DFT results

- Al<sub>6</sub>Nb<sub>2</sub>Pt<sub>3</sub>Ta (Cmmm): PBEsol (remark: doubtful: the cell and its end members may not have kept one structure) formation energy referenced to the P4/mmm phases of NbPtAl<sub>2</sub> and TaPtAl<sub>2</sub> 0.779 meV atom⁻¹